DFT results

According to DFT-HSE06, interstitial O in monoclinic ZrO2 in P21/c (charge -1, spin 1/2, about C1 symmetry, nucleus: Zr with 7 O at 2.06 to 2.29 Å, 3.19 Å from the atom with the most spin) (remark: this charge is never the stable one; the isotropic part is numerically unsure by about 3 MHz; the isotropic part lacks core polarization) has an a_iso(⁹¹Zr) of 6.40 MHz.